hybrid DFT (HSE06) run on tetragonal Cd₂PbGeP₄ in I4̄ finished: energy relative to the composition-weighted average of CdGeP₂ and CdPbP₂ in their I4̄2d forms = 4.004 meV per atom